Calculated properties

ZrSiTe/monolayer PtSe₂; r²SCAN+rVV10; unrelaxed work of separation 0.284 J/m²; spacing 3.45 Å; work function of the contact 4.90 eV; change of vacuum level on adding the sheet 0.171 eV
Sc(0001)/monolayer GaTe; r²SCAN+rVV10 (remark: the sheet didn't stay whole); unrelaxed work of separation 2.86 J/m²; spacing 2.32 Å; work function of the contact 3.52 eV; change of vacuum level on adding the sheet 0.911 eV
VS₂/monolayer SnSe₂; r²SCAN+rVV10; unrelaxed work of separation 0.269 J/m²; spacing 3.29 Å; work function of the contact 5.67 eV; change of vacuum level on adding the sheet -0.165 eV
NiSi₂(111)/monolayer WS₂; r²SCAN+rVV10; unrelaxed work of separation 0.350 J/m²; spacing 3.17 Å; work function of the contact 4.66 eV; change of vacuum level on adding the sheet -0.0492 eV
monolayer Sb2Te3 on NiAl(110); r²SCAN+rVV10 (remark: the sheet didn't stay whole); unrelaxed work of separation 1.59 J/m²; spacing 2.39 Å; work function of the contact 4.88 eV; change of vacuum level on adding the sheet -0.408 eV
TiN(100)/monolayer arsenene; r²SCAN+rVV10; unrelaxed work of separation 0.855 J/m²; spacing 2.80 Å; work function of the contact 2.87 eV; change of vacuum level on adding the sheet 0.946 eV
Pt(111)/monolayer phosphorene; r²SCAN+rVV10 (remark: the sheet didn't stay whole); unrelaxed work of separation 3.18 J/m²; spacing 2.04 Å; work function of the contact 5.85 eV; change of vacuum level on adding the sheet -1.35 eV
Pt(111)/monolayer PbI₂; r²SCAN+rVV10; unrelaxed work of separation 0.559 J/m²; spacing 2.82 Å; work function of the contact 5.83 eV; change of vacuum level on adding the sheet -1.17 eV
monolayer Bi2Te3 on Ti2CCl2; r²SCAN+rVV10; unrelaxed work of separation 0.223 J/m²; spacing 3.53 Å; work function of the contact 4.61 eV; change of vacuum level on adding the sheet 0.0743 eV
Y(0001)/monolayer MoTe₂; r²SCAN+rVV10; unrelaxed work of separation 1.76 J/m²; spacing 2.65 Å; work function of the contact 3.32 eV; change of vacuum level on adding the sheet 1.06 eV
Al(100)/monolayer MoSe₂; r²SCAN+rVV10; unrelaxed work of separation 0.427 J/m²; spacing 3.11 Å; work function of the contact 4.39 eV; change of vacuum level on adding the sheet 0.113 eV
monolayer GeSe on MoSi2(110); r²SCAN+rVV10; unrelaxed work of separation 1.40 J/m²; spacing 2.69 Å; work function of the contact 4.13 eV; change of vacuum level on adding the sheet 0.0603 eV
Au(110)/monolayer WSi₂N₄; r²SCAN+rVV10; unrelaxed work of separation 0.473 J/m²; spacing 2.92 Å; work function of the contact 5.03 eV; change of vacuum level on adding the sheet -0.866 eV
Ti(0001)/monolayer ZrS₃; r²SCAN+rVV10 (remark: the sheet didn't stay whole); unrelaxed work of separation 6.76 J/m²; spacing 1.67 Å; work function of the contact 4.61 eV; change of vacuum level on adding the sheet 0.0563 eV
RhTe₂/monolayer PtTe₂; r²SCAN+rVV10; unrelaxed work of separation 0.553 J/m²; spacing 2.94 Å; work function of the contact 5.18 eV; change of vacuum level on adding the sheet -0.486 eV
Tl(0001)/monolayer GaS; r²SCAN+rVV10; unrelaxed work of separation 0.331 J/m²; spacing 3.18 Å; work function of the contact 3.62 eV; change of vacuum level on adding the sheet 0.238 eV